At the PBE0-D3(BJ) level, gaseous Ba(iPr-amd)2 (iPr-amd: N,N'-diisopropylacetamidinato) shows a minimum Ba-N distance from the central atom to a ligand of 2.605 Å, a largest Ba-N separation between central Ba and a ligand N of 2.642 Å, an intrinsic atomic orbital (IAO) charge of the central Ba atom of 1.81 e and a net atomic charge of the central barium atom by Bader partitioning of 1.57 e.